First-principles data

## Zr-O bond breaking by H3PO4(aq) in ZrO2 modeled as a Zr(OH)3-OZr(OH)3 cluster, 2 extra explicit H2O, [etchant] = 1 M, incoming ligand coordinates to the metal first
ωB97M-V/SMD//B3LYP-D4 results
remark: this method missed its lab check; another path, with a much lower barrier, may be taken instead; the metal has fewer neighbors than in many solids, so may react far more easily than its film; the metal may hold too few waters; ωB97M-V's barriers on metals are below measured ones; forms with a further bridge, which can be much lower, were left out
Gibbs free energy barrier at 25 °C (largest rise from the reactants or any preceding minimum): 50.6 kJ/mol
log10 of the per-bond transition state theory rate in s⁻¹ at 25 °C in 1 M etchant: 3.9

## dissociation of adsorbed N2H4 into 2 NH2* on Ir(111) precovered with 1.9 EtCp nm⁻², cell cross-section 1.61 nm^2
optB88-vdW//rev-vdW-DF2 results
remark: not checked against measurements
reaction energy relative to isolated adsorbed species, without coadsorbate interactions: -0.93 eV

## In-on-Al substitutional defect near the amorphous Al2O3/amorphous InGaZnO4 heterointerface, 2.0 Å into the amorphous Al2O3 from interface 2, at a site bonded to 4 O, Fermi level at the VBM of amorphous InGaZnO4, against tetragonal In and fcc Al
HSE06 results
remark: one site in one model; a hybrid's energy for a metal is a doubtful reference; not checked against measurements
ΔE_f, charge state 0: 5.02 eV

## theta-alumina, vacancy-H pair (v_O–H_i), charge 0, spin 1/2, on the O site with 3 Al at a mean 1.79 Å, about Cs symmetry, nucleus: O with 4 Al at 1.80 to 2.01 Å, 3.43 Å from the atom with the most spin, mean of 2 alike
DD-PBE0 on HSE06 geometries results
remark: this charge is never the stable one
isotropic part of the ¹⁷O hyperfine tensor: -12.6 MHz
A_dip(¹⁷O) (A∥ = A_iso + 2A_dip): -2.01 MHz
quadrupolar coupling constant χ of oxygen-17: -1.15 MHz
site spin magnetisation (Voronoi-cell integration): 0.013 electrons

## polar o-phase (Pca21) Hf0.5Zr0.5O2 (010) film with 6 layers of metal ions and vacuum on both sides, polar c axis, alternating Hf and Zr planes, under -3% biaxial strain, clean surfaces
PBEsol on r2SCAN+rVV10 geometries results
remark: not checked against measurements; it may have no barrier to the lower form; only metastable
surface energy per unit area (mean of both faces, relative to the equally strained crystal): 1.9 J m⁻²
E − E_bulk(monoclinic P21/c, unstrained): 612.5 meV per cation
magnitude of the vacuum-level offset between the two faces: 0.02 eV

## O vacancy near the interface of an amorphous Al2O3 layer on a WSe2 monolayer, z = 2.1 Å into a-Al2O3 (z = 0 at interface 2), bonding neighbors: 3 Al
r2SCAN+rVV10 results
remark: one site in one model; one charge is only metastable; the same calculation in HSE06 missed its lab check
thermodynamic charge transition level ε(+1/0) relative to the valence band maximum of monolayer WSe2: -0.56 eV

## reaction Ru(hfac)2(CO)2(g) + 4 N2H4(g) → Ru(s) + 6 HCN(g) + 6 CO(g) + N2(g) + 12 HF(g), hfac: hexafluoroacetylacetonate
ωB97M-V with measured sublimation enthalpies results
remark: this method missed its lab check
Δ_rH(298 K): 1.70 eV

## aqueous Si–Si hydrolysis of the silicon model cluster Si(OH)3–SiH2SiH3, associative mechanism, in pure water, 3 extra water molecules treated explicitly
r2SCAN-D4/SMD//B3LYP-D4 results
remark: this method missed its lab check; the change with temperature is unreliable
base-10 logarithm of the per-bond Eyring rate (s⁻¹) in neat water at 80 °C: -0.5
base-10 logarithm of the per-bond Eyring rate (s⁻¹) in neat water at 160 °C: 0.3

## β-Si3N4(0001) with 6.0 NH2/nm² and 6.0 NH/nm², band of the N-H stretch of hydrogen-bonded NH bonded to Mo and Si (one mode per cell) at the reacting site after the step N-H* + Mo(NtBu)2(NMe2)2 → N-Mo(NtBu)2(NMe2)* + HNMe2, supercell cross-section 1.5 nm²
PBEsol results
remark: not checked against measurements; the product may have lower forms
per-cell infrared absorption intensity for light polarized normal to the surface: 110 km/mol

## dissociation of adsorbed cyclo[CCH(O)CHCHCH] into cyclo[C(O)CCHCHCH]* and H* on Cu(111)
r2SCAN+rVV10//rev-vdW-DF2 results
remark: not checked against measurements
reaction energy relative to isolated adsorbed species, without coadsorbate interactions: -0.45 eV

## tetragonal MoSi2 (molybdenum disilicide) (I4/mmm), (001) cleavage through a layer of substitutional Ge on Si sites, C11b, Ge areal density 2.44 atoms/nm², i.e. 1 per 4 primitive cells of the cleavage plane, no net charge, cleavage between layers separated by 1.33 Å, symmetric Si termination
PBEsol on rescaled r2SCAN geometries results
remark: not checked against measurements
relaxed ΔW_sep per Ge atom (bulk-to-surface E_seg, negative if embrittling): -0.83 eV
relative change in relaxed W_sep vs. the pure crystal: -6.2 %
ideal work of separation to form two relaxed surfaces: 4.95 J m⁻²

## Si on Hf's site near the interface of HfO2 on Si(001), HfO2/Si(001) interface 1 (upper Si face), 3.1 Å into the a-HfO2, site coordinated by 6 O
HSE06 results
remark: one site in one model; shallow levels aren't counted
q for all E_F within the Si band gap: 0.00 e